transition-state theory on optB88-vdW//r²SCAN+rVV10 run on bare TiN(100) slab, reaction Ru(EtCp)(dmpd) → Ru(dmpd)* + EtCp* (Ru(EtCp)(dmpd) = (2,4-dimethylpentadienyl)(ethylcyclopentadienyl)ruthenium) at a full inhibitor layer of butylphosphonic acid (bound by BuPO3H2 → PC4H10O3* + ½ H2; 5.6 per nm²), 1.78 nm² cell, gas at 10 Pa (remark: not checked against measurements; a surface atom is drawn up, over an unknown barrier; from a constrained structure, not a true saddle; its electronic state is in doubt; the final products' energy is unknown; with estimated vibrations) finished: log10 of the net rate per site in s⁻¹ at 150 °C, ignoring competing reactions = -126.1, log10 of the net rate per site in s⁻¹ at 250 °C, ignoring competing reactions = -102.3, log10 of the net rate per site in s⁻¹ at 350 °C, ignoring competing reactions = -86.0